Simulation summary

Fe on W's site in free-standing monolayer 2H-WSe2 was studied in HSE06 (remark: such sites, shapes and spins missed their lab check), where its nearest-neighbor distance of the Fe atom (to Se) in the +1 charge state equals 2.46 Å, its q_Bader(Fe), charge state +1 equals 0.88 e, its nearest-neighbor distance of the Fe atom (to Se) in the -1 charge state equals 2.55 Å, its q_Bader(Fe), charge state -1 equals 1.04 e, its total magnetic moment (spin only) in charge state -2 equals 4 Bohr magnetons and its nearest-neighbor distance of the Fe atom (to Se) in the -2 charge state equals 2.54 Å.